According to r2SCAN+rVV10, La8Ge3AsTe4 (R-3m) has a lightness in the CIE L*a*b* color space of 63, a CIELAB a* of -1, a CIELAB yellow-blue coordinate b* of -4 and a CIELAB chroma C* of 4.
According to r²SCAN, Rh2HfGa (Fm-3m) has a lightness in the CIE L*a*b* color space of 72, a CIELAB a* of 5, a CIELAB yellow-blue coordinate b* of 4 and a CIELAB chroma C* of 7.
According to r²SCAN, ordered Ba$_{0.5}$Ca$_{0.5}$Ga$_2$ (Immm) has a lightness in the CIE L*a*b* color space of 67, a CIELAB a* of 17, a CIELAB yellow-blue coordinate b* of -5 and a CIELAB chroma C* of 18.
According to r²SCAN, La$_2$IrSn$_2$ (C2/m) has a lightness in the CIE L*a*b* color space of 75, a CIELAB a* of 0.00, a CIELAB yellow-blue coordinate b* of 2 and a CIELAB chroma C* of 2.
At the r²SCAN level, Ca3Zn2Sn (Cmmm) shows a lightness in the CIE L*a*b* color space of 81, a CIELAB a* of 0.00, a CIELAB yellow-blue coordinate b* of 8 and a CIELAB chroma C* of 8.
At the r2SCAN+rVV10 level, Ca$_2$LaMgN (P4/mmm) shows a lightness in the CIE L*a*b* color space of 69, a CIELAB a* of 1, a CIELAB yellow-blue coordinate b* of -15 and a CIELAB chroma C* of 15.
At the r²SCAN level, Mg$_4$Au$_5$Al (P4/mmm) shows a lightness in the CIE L*a*b* color space of 95, a CIELAB a* of -1, a CIELAB yellow-blue coordinate b* of 0.00 and a CIELAB chroma C* of 1.
According to r²SCAN, SrMgIn (P4/nmm) has a lightness in the CIE L*a*b* color space of 83, a CIELAB a* of -4, a CIELAB yellow-blue coordinate b* of 14 and a CIELAB chroma C* of 15.
According to r²SCAN, SrMg$_2$In$_4$ (I4/mmm) has a lightness in the CIE L*a*b* color space of 88, a CIELAB a* of 0.00, a CIELAB yellow-blue coordinate b* of -1 and a CIELAB chroma C* of 1.
According to r2SCAN+rVV10, AgSb3 (R-3m) has a lightness in the CIE L*a*b* color space of 93, a CIELAB a* of -1, a CIELAB yellow-blue coordinate b* of -1 and a CIELAB chroma C* of 1.
According to r²SCAN, Ba$_7$Ge$_3$N$_2$ (Cmmm) has a lightness in the CIE L*a*b* color space of 71, a CIELAB a* of 0.00, a CIELAB yellow-blue coordinate b* of -1 and a CIELAB chroma C* of 1.
At the r²SCAN level, Cr$_3$AlC (Pm$\bar{3}$m) shows a lightness in the CIE L*a*b* color space of 75, a CIELAB a* of 2, a CIELAB yellow-blue coordinate b* of -3 and a CIELAB chroma C* of 3.
At the r²SCAN level, Cr$_2$C (P$\bar{3}$m1) shows a lightness in the CIE L*a*b* color space of 82, a CIELAB a* of -3, a CIELAB yellow-blue coordinate b* of 3 and a CIELAB chroma C* of 4.
At the r²SCAN level, Pt$_3$Cu$_2$Zn$_4$ (C2/m) shows a lightness in the CIE L*a*b* color space of 83, a CIELAB a* of 2, a CIELAB yellow-blue coordinate b* of 7 and a CIELAB chroma C* of 8.
At the r²SCAN level, MgRh2Cu (P4/mmm) shows a lightness in the CIE L*a*b* color space of 80, a CIELAB a* of 3, a CIELAB yellow-blue coordinate b* of 1 and a CIELAB chroma C* of 3.
At the r²SCAN level, ZnSc$_6$Se$_3$S$_2$ (C2/m) shows a lightness in the CIE L*a*b* color space of 70, a CIELAB a* of 3, a CIELAB yellow-blue coordinate b* of 11 and a CIELAB chroma C* of 12.
According to r²SCAN, TiPd4 (I4/m) has a lightness in the CIE L*a*b* color space of 86, a CIELAB a* of -5, a CIELAB yellow-blue coordinate b* of -4 and a CIELAB chroma C* of 7.
At the r²SCAN level, Sc$_4$AgAu$_2$Zn (R$\bar{3}$m) shows a lightness in the CIE L*a*b* color space of 65, a CIELAB a* of 7, a CIELAB yellow-blue coordinate b* of -2 and a CIELAB chroma C* of 7.
According to r²SCAN, IrPd$_5$ (P$\bar{6}$m2) has a lightness in the CIE L*a*b* color space of 85, a CIELAB a* of 2, a CIELAB yellow-blue coordinate b* of 1 and a CIELAB chroma C* of 2.
At the r²SCAN level, AuGa$_8$ (I4/mmm) shows a lightness in the CIE L*a*b* color space of 96, a CIELAB a* of 0.00, a CIELAB yellow-blue coordinate b* of 0.00 and a CIELAB chroma C* of 0.00.
At the r²SCAN level, Hf$_5$C$_4$O (C2/m) shows a lightness in the CIE L*a*b* color space of 62, a CIELAB a* of 3, a CIELAB yellow-blue coordinate b* of -2 and a CIELAB chroma C* of 3.
At the r²SCAN level, MgPd$_4$Ag (Cmmm) shows a lightness in the CIE L*a*b* color space of 82, a CIELAB a* of 0.00, a CIELAB yellow-blue coordinate b* of 5 and a CIELAB chroma C* of 5.
According to r²SCAN, MgCu4ZnGa2 (P4/mmm) has a lightness in the CIE L*a*b* color space of 82, a CIELAB a* of -2, a CIELAB yellow-blue coordinate b* of -4 and a CIELAB chroma C* of 4.
At the r²SCAN level, Y$_3$GaC (Pm$\bar{3}$m) shows a lightness in the CIE L*a*b* color space of 73, a CIELAB a* of 3, a CIELAB yellow-blue coordinate b* of -7 and a CIELAB chroma C* of 8.